1. Sr2SF2 (I4/mmm): PBEsol Voigt–Reuss–Hill shear modulus 21.46 GPa, modulus of elasticity (Hill average) 57.30 GPa, c11 123.4 GPa, c12 20.69 GPa, c13 29.28 GPa, c33 115.6 GPa
2. Ti4C (I41/amd): PET-OMat-S (machine-learned potential) Voigt–Reuss–Hill shear modulus 60.59 GPa, modulus of elasticity (Hill average) 158.7 GPa, c11 256.5 GPa, c12 81.64 GPa, c13 92.03 GPa, c33 207.3 GPa